First-principles data

Li2HfS3 [C2/m]
functional: DFT (r2SCAN)
formation energy per atom: -1.74 eV atom⁻¹

La4Y3MgTe8 [R-3m]
functional: r²SCAN+rVV10
5d-projected local density of states at the Fermi level per eV per lanthanum atom: 1.21
4f-projected local density of states at the Fermi level per eV per lanthanum atom: 0.22
4d-projected local density of states at the Fermi level per eV per yttrium atom: 0.88
5s-projected local density of states at the Fermi level per eV per tellurium atom: 0.009
5p-projected local density of states at the Fermi level per eV per tellurium atom: 0.076

Sc6CrO12 [R-3]
functional: r²SCAN shifted to the HSE06 gap
refractive index extrapolated to infinite wavelength: 2.59
high-frequency dielectric constant: 6.69
n(589 nm): 3.83
Δn (long-wavelength limit): 0.012
birefringence (λ = 589 nm): 0.176
direct-transition absorption onset at α = 1 × 10⁴ cm⁻¹: 1.99 eV

K4CaU3O12 [Im-3m]
functional: DFT (r2SCAN)
elastic modulus c11: 223 GPa
elastic modulus c12: 48.0 GPa
elastic modulus c44: 40.3 GPa